DFT results

TlLaS2 (R-3m) / r2SCAN+rVV10 / me*: 1.70 m₀
Ag9GaSe6 (P213) / r2SCAN / me*: 0.09 m₀
Cu2Pt3O8 (P-1, no. 2) / r2SCAN / me*: 9.20 m₀
Y2ZrS5 (Cmcm, no. 63) / r2SCAN+rVV10 / me*: 1.10 m₀